formula; symmetry; theory; remark; result
molybdenum pentoxide (Mo2O5); Cmmm, #65; DFT (r2SCAN); -; "maximum local magnetic moment 0.23 μ_B; μ_0M_s 0.00 T; abs(P(E_F)) 0.00 %; min(E_non-FM) − E_FM -12.6 meV per magnetic atom"
Mn3FeGe3; C2/m, #12; DFT (r2SCAN); -; "maximum local magnetic moment 3.53 μ_B; μ_0M_s 1.30 T; abs(P(E_F)) 16 %; min(E_non-FM) − E_FM 12 meV per magnetic atom"
InGaV2O6; C2/m, #12; hybrid DFT (HSE06); -; "maximum local magnetic moment 1.51 μ_B; μ_0M_s 0.00 T"
Cr8Ru16CuAl7; Fm-3m, #225; DFT (r2SCAN); the magnetic order is undecided; "maximum local magnetic moment 1.98 μ_B; μ_0M_s 0.01 T; abs(P(E_F)) 16 %; min(E_non-FM) − E_FM -13 meV per magnetic atom"